First-principles data

a free-standing (111) film of 5 cation layers cut from non-polar orthorhombic (Pbcn) HfO2, indexed on a 4.9 × 5.7 × 5.2 Å cell, at +1.5% biaxial strain, bare
functional: one-shot HSE06 on r2SCAN+rVV10 orbitals and geometries
remark: this method missed its lab check; the k-mesh can miss a band edge
depth of the bulk valence band maximum below the average of the two surface vacuum levels: 8.48 eV